| Formula | Space group | System | Functional | Mean distance to the nearest neighbour [Å] | Mean distance from the As site to its 4 nearest neighbours [Å] |
|---|---|---|---|---|---|
| InAl2NAs2 | Imm2 | on the lattice of InAl2NP2 | r²SCAN | 2.083 | 2.428 |